Computed values

Cu2CdSnSeS3 (Cm), temperature: 300
functional: Boltzmann equation in PBEsol
mean width of the phonons, as a share of their frequency, at 300 K by the Boltzmann equation in PBEsol: 2.75 %
share of the lattice thermal conductivity that is tunnelling between modes at 300 K by the Boltzmann equation in PBEsol: 1.71 %

ScZr4N4 (C2/m, no. 12)
functional: r2SCAN
net moment: 0.00 μB per atom

MgPtO3 (R-3, no. 148)
functional: HSE06
theoretical band gap: 3.84 eV

Y2Ni3Si5 (Ibam, no. 72)
functional: r2SCAN
shear modulus: 84 GPa
Young's modulus: 211 GPa

hafnium germanate (HfGeO4) (I41/amd, no. 141)
functional: r²SCAN+rVV10
net moment: 0.00 μB per atom

BiMg2MnO6 (P1, no. 1)
functional: r²SCAN+U
remark: without scattering by spins
lattice thermal conductivity along a at 300 K by the Boltzmann equation in r2SCAN+U: 7.99 W/(m K)
lattice thermal conductivity along b at 300 K by the Boltzmann equation in r2SCAN+U: 7.88 W/(m K)
lattice thermal conductivity along c at 300 K by the Boltzmann equation in r2SCAN+U: 8.60 W/(m K)
lattice thermal conductivity in its best direction at 300 K by the Boltzmann equation in r2SCAN+U: 8.63 W/(m K)
mean lattice thermal conductivity with one isotope of each element at 300 K by the Boltzmann equation in r2SCAN+U: 7.77 W/(m K)

MnNi5 (C2/m, no. 12)
functional: r2SCAN
volume: 11.0 Å³ per atom

Sc2ZrN3 (Immm, no. 71)
functional: r2SCAN
phonon-limited resistivity at 300 K along the best direction in r2SCAN: 10.44 μΩ cm

L21 ScPd2In
functional: r²SCAN with the coupling to phonons
Sommerfeld coefficient γ in r2SCAN, with any correction for spin-orbit coupling: 6.51 mJ/(mol K²)

lutetium carbodiimide (Lu2(CN2)3) (R32, no. 155)
functional: r²SCAN, static, by perturbation theory
largest static d for like polarisations: 3.60 pm/V
powder-averaged static d: 2.481 pm/V

K3B6O10Cl (R3m)
functional: r²SCANh
theoretical band gap: 6.89 eV

La4O4S3 (Amm2)
functional: HSE06
volume: 19.9 Å³ per atom

Sc2SnTe4 (C2/m, no. 12)
functional: Boltzmann equation in r²SCAN+rVV10
share of the lattice thermal conductivity that is tunnelling between modes at 300 K by the Boltzmann equation in r2SCAN: 8.06 %
mean width of the phonons, as a share of their frequency, at 300 K by the Boltzmann equation in r2SCAN: 2.86 %

ZnAlON (Pmc21, no. 26)
functional: BSE on r²SCAN
linear dichroism of the N K edge: 1.38 Mb
depth of the N K edge's first peak under the conduction band by the Bethe-Salpeter equation: -1.5 eV

CsGaS2-mC16
functional: r²SCAN+rVV10
energy of formation: -1.26 eV per atom

Ba2Mn(OH)6 (P21/c, no. 14)
functional: r²SCAN+U
net moment: 0.00 μB per atom